DFT results

Formula  Symmetry  Case  Theory  Remark  Result
Si2N2O  Cmc21  Co on Si's site, charge 0, spin 5/2, about C1 symmetry, nucleus: N with 2 Si at 1.72 Å and 1 Co at 1.81 Å, 1.81 Å from the atom with the most spin  DD-PBE0 on HSE06 geometries  -  isotropic ¹⁴N hyperfine coupling a 8.91 MHz; axial ¹⁴N hyperfine coupling b (A∥ = a + 2b) -2.23 MHz; quadrupole coupling eQVzz/h of ¹⁴N -0.31 MHz; net spin on the atom (in its Voronoi cell) 0.455 electrons
h-BN  P6<sub>3</sub>/mmc, No. 194  Be–C defect pair (Be<sub>B</sub>–C<sub>B</sub>), at the measured lattice, charge -1, spin 1/2, about Cs symmetry, nucleus: N with 1 C at 1.42 Å and 2 B at 1.44 to 1.48 Å, 1.42 Å from the atom with the most spin  PBEsol on HSE06 geometries  -  isotropic ¹⁴N hyperfine coupling a -5.82 MHz; axial ¹⁴N hyperfine coupling b (A∥ = a + 2b) 0.57 MHz; quadrupole coupling eQVzz/h of ¹⁴N 2.17 MHz; net spin on the atom (in its Voronoi cell) 0.020 electrons
wurtzite AlN  -  B–N defect pair (B<sub>Al</sub>–N<sub>i</sub>), charge 0, spin 1/2, about Cs symmetry, nucleus: N with 1 N at 1.36 Å and 3 Al at 1.88 to 1.94 Å, 1.36 Å from the atom with the most spin  HSE06  -  isotropic ¹⁴N hyperfine coupling a 5.07 MHz; axial ¹⁴N hyperfine coupling b (A∥ = a + 2b) 13.5 MHz; quadrupole coupling eQVzz/h of ¹⁴N -3.57 MHz; field-gradient asymmetry η 0.84; net spin on the atom (in its Voronoi cell) 0.242 electrons; net s spin on the atom (in its PAW sphere) 0.005 electrons
monoclinic ZrO<sub>2</sub>  P2<sub>1</sub>/c, No. 14  Ca–N defect pair (Ca<sub>Zr</sub>–N<sub>O</sub>), charge +2, spin 1/2, on the O site with 3 Zr at a mean 2.09 Å, about C1 symmetry, nucleus: N with 2 O at 1.33 to 1.37 Å, 2 Zr at 2.48 to 2.58 Å and 1 Ca at 2.94 Å, part of the defect and with the most spin  r2SCAN on HSE06 geometries  in a test radical the isotropic part was over 25% off the all-electron value  isotropic ¹⁴N hyperfine coupling a 57.0 MHz; axial ¹⁴N hyperfine coupling b (A∥ = a + 2b) 40.1 MHz
beta-Si<sub>3</sub>N<sub>4</sub>  P6<sub>3</sub>/m, No. 176  vanadium replacing Si, charge -1, spin 1, about Cs symmetry, nucleus: N with 2 Si at 1.68 Å and 1 V at 1.88 Å, 1.88 Å from the atom with the most spin  HSE06  -  isotropic ¹⁴N hyperfine coupling a -4.19 MHz; axial ¹⁴N hyperfine coupling b (A∥ = a + 2b) 0.25 MHz; quadrupole coupling eQVzz/h of ¹⁴N 1.29 MHz; field-gradient asymmetry η 0.49; net spin on the atom (in its Voronoi cell) 0.008 electrons; net s spin on the atom (in its PAW sphere) -0.003 electrons
wurtzite GaN  P63mc  Fe on Ga's site next to Sn on Ga's site, charge +1, spin 5/2, about Cs symmetry, nucleus: N with 3 Ga at 1.95 Å and 1 Fe at 1.96 Å, 1.96 Å from the atom with the most spin, mean of 2 alike  HSE06  -  isotropic ¹⁴N hyperfine coupling a 4.73 MHz; axial ¹⁴N hyperfine coupling b (A∥ = a + 2b) 0.98 MHz; quadrupole coupling eQVzz/h of ¹⁴N -0.76 MHz; field-gradient asymmetry η 0.15; net spin on the atom (in its Voronoi cell) 0.168 electrons; net s spin on the atom (in its PAW sphere) 0.009 electrons
diamond-cubic Ge  Fd-3m, No. 227  N–vacancy pair (N<sub>Ge</sub>–V<sub>Ge</sub>), at the measured lattice, charge 0, spin 1/2, about Cs symmetry, nucleus: N with 3 Ge at 1.94 to 1.95 Å, part of the defect, 4.35 Å from the atom with the most spin  DD-PBE0 on HSE06 geometries  probably depends on the cell's size; sensitive to the k-mesh  isotropic ¹⁴N hyperfine coupling a 0.07 MHz; axial ¹⁴N hyperfine coupling b (A∥ = a + 2b) 0.13 MHz; quadrupole coupling eQVzz/h of ¹⁴N -4.20 MHz; net spin on the atom (in its Voronoi cell) 0.004 electrons
zircon-type HfSiO<sub>4</sub>  -  F–N defect pair (F<sub>O</sub>–N<sub>O</sub>), charge -1, spin 1/2, about Cs symmetry, nucleus: N with 1 Si at 1.63 Å and 2 Hf at 2.06 to 2.08 Å, part of the defect, 1.63 Å from the atom with the most spin  DD-PBE0 on HSE06 geometries  this charge is never the stable one  isotropic ¹⁴N hyperfine coupling a 21.1 MHz; axial ¹⁴N hyperfine coupling b (A∥ = a + 2b) 3.80 MHz; quadrupole coupling eQVzz/h of ¹⁴N 0.53 MHz; net spin on the atom (in its Voronoi cell) 0.066 electrons
cubic In<sub>2</sub>O<sub>3</sub>  -  Al–N defect pair (Al<sub>In</sub>–N<sub>O</sub>), charge +2, spin 1/2, on the In site with 6 O at a mean 2.19 Å, about C1 symmetry, nucleus: N with 1 O at 1.37 Å, 1 Al at 1.91 Å and 1 In at 2.53 Å, part of the defect and with the most spin  PBEsol on HSE06 geometries  -  isotropic ¹⁴N hyperfine coupling a 18.4 MHz; axial ¹⁴N hyperfine coupling b (A∥ = a + 2b) 31.4 MHz; quadrupole coupling eQVzz/h of ¹⁴N -5.41 MHz; net spin on the atom (in its Voronoi cell) 0.644 electrons
hexagonal La<sub>2</sub>O<sub>3</sub>  -  N–N defect pair (N<sub>O</sub>–N<sub>O</sub>), charge -1, spin 1/2, on the O site with 6 La at a mean 2.73 Å and the O site with 4 La at a mean 2.39 Å, about Cs symmetry, nucleus: N with 4 La at 2.34 to 2.39 Å, part of the defect, 3.12 Å from the atom with the most spin  PBEsol on HSE06 geometries  this charge is never the stable one  isotropic ¹⁴N hyperfine coupling a 3.47 MHz; axial ¹⁴N hyperfine coupling b (A∥ = a + 2b) 6.15 MHz; quadrupole coupling eQVzz/h of ¹⁴N 1.33 MHz; net spin on the atom (in its Voronoi cell) 0.136 electrons
quartz-type GeO<sub>2</sub>  -  N–Y defect pair (N<sub>O</sub>–Y<sub>Ge</sub>), charge +1, spin 1/2, about C1 symmetry, nucleus: N with 1 O at 1.33 Å, 1 Ge at 1.89 Å and 1 Y at 2.37 Å, part of the defect and with the most spin  DD-PBE0 on HSE06 geometries  a lower, rearranged state exists  isotropic ¹⁴N hyperfine coupling a 33.0 MHz; axial ¹⁴N hyperfine coupling b (A∥ = a + 2b) 36.4 MHz; net spin on the atom (in its Voronoi cell) 0.703 electrons